Computed values

Q: What does rev-vdW-DF2//r2SCAN+rVV10 give for the reaction [C2H5O]* + MoF6 → F* + [C2H5O]MoF5 at a full inhibitor layer of ethanol (bound by EtOH → C2H5O* + ½ H2; 6.7 per nm²) on pristine W(110) (1.48 nm² cell) (remark: not checked against measurements; the top may be a constrained point on the way into the layer)?
A: The apparent barrier (transition state vs. separated reactants) is 0.04 eV.